Calculated properties

r2SCAN run on gamma-gallium(II) selenide [#160], Re substituting for Se (site 2 of 2), site fraction 1/14 (remark: doubtful: differences from other cells or methods may come from unequal k-meshes, smearings or other settings) finished: largest local spin magnetic moment μ_spin = 2.271 μB